Formula; System; Theory; Remark; Gibbs free energy change for forming the intermediate adduct from the separated reactants at 25 °C [kJ/mol]
the aqueous cleavage of the Ge-F bond of Ge(OH)3-F by H3PO4; 3 further explicit waters, etchant at 1 mol/L, associative path; LC-ωPBE-D3(BJ)/SMD//B3LYP-D4; this method missed its lab check; -4.7